crystal  symmetry  case  functional  result
wurtzite AlN  P63mc  C on N's site next to Zn on Al's site, charge -1, spin 1/2, about C3v symmetry  r2SCAN on HSE06 geometries  integrated spin density summed over all Al sites 0.05 electrons; integrated spin density summed over all C sites 0.58 electrons; integrated spin density summed over all N sites 0.26 electrons; integrated spin density summed over all Zn sites 0.11 electrons
sapphire (Al2O3)  -  C_{Al}–C_{Al} pair, spin-1/2 center with charge +3 and roughly C1 symmetry  r2SCAN on HSE06 geometries  integrated spin density summed over all Al sites -0.02 electrons; integrated spin density summed over all C sites 0.00 electrons; integrated spin density summed over all O sites 1.02 electrons
zircon-type ZrSiO4  -  Al_{Si}–V_{O} pair, spin-1/2 center with charge +2 and roughly C1 symmetry  hybrid DFT (HSE06)  integrated spin density summed over all Al sites 0.00 electrons; integrated spin density summed over all O sites 1.02 electrons; integrated spin density summed over all Si sites 0.00 electrons; integrated spin density summed over all Zr sites -0.02 electrons